Calculations on nitrogen on the oxygen site with added hydrogen near the interface of a-Al<sub>2</sub>O<sub>3</sub> on a-In<sub>3</sub>GaZn<sub>2</sub>O<sub>8</sub> (6.9 Å into the amorphous In3GaZn2O8 from interface 1) with DFT (r2SCAN) (remark: one site in one model; the glass itself may hold the carrier; includes a wider rearrangement of the stack; an unsure charge correction; its depth differs with its charge; the same calculation in HSE06 missed its lab check) yield a (+6/+5) charge transition level above the a-In<sub>3</sub>GaZn<sub>2</sub>O<sub>8</sub> VBM of 0.64 eV and a (+5/0) charge transition level above the a-In<sub>3</sub>GaZn<sub>2</sub>O<sub>8</sub> VBM of 0.67 eV. With TASK, we obtain for magnesium on the indium site near the interface of a-HfO<sub>2</sub> on a-In<sub>3</sub>GaZn<sub>2</sub>O<sub>8</sub> (1.1 Å into the amorphous In3GaZn2O8 from interface 2, at a site bonded to 6 O) (remark: one site in one model; a metastable level in HSE06; the glass itself may hold the carrier; involves a charge at which the stack's own anions bond to each other; not converged with the cell's size; the same calculation in HSE06 missed its lab check) a (+1/0) charge transition level above the a-In<sub>3</sub>GaZn<sub>2</sub>O<sub>8</sub> VBM of 0.42 eV.